First-principles data

We ran HSE06 (partly with r2SCAN force constants) + T-matrix and Boltzmann transport on the O vacancy in m-zirconium dioxide (three-coordinate oxygen site, charge state +2, defect density 1 × 10^20 cm^-3, at 300 K, within the RTA, without electron-phonon scattering) (remark: the same calculation in r2SCAN missed its lab check on dopants that give free carriers; the defect's scattering is probably a little low; the host's anharmonic force constants fit less well than usual; a lower structure may have been missed; this charge state may not be the stable one) and found that its phonon mean free path Λ corresponding to a normalized cumulative thermal conductivity of 50% is 24 nm. We ran r2SCAN + T-matrix and Boltzmann transport on As incorporated on the Ga sublattice (As_Ga) in ZnInGaO₄ (indium gallium zinc oxide) (R3m) (chemically ordered cell with 1 × 10²⁰ neutral defects per cm³, at 300 K within the relaxation time approximation) (remark: this method missed its lab check; the real, disordered material conducts heat much less well; rough, as an atom is too loosely held to be harmonic) and found that its phonon mean free path Λ corresponding to a normalized cumulative thermal conductivity of 50% is 170 nm.